compound  space group  case  functional  largest local d moment surviving at long times in the paramagnet [Bohr magnetons]  highest instantaneous on-site magnetic moment of the d electrons [Bohr magnetons]  quasiparticle mass enhancement factor m*/m_b
cubic perovskite BaNbO3  Pm-3m  at 5 GPa  PBEsol+DMFT  0.162  1.484  1.219